DFT results

1. AuBiS$_2$ in R$\bar{3}$m, #166: PBEsol mean atomic volume 28.1 Å³ per atom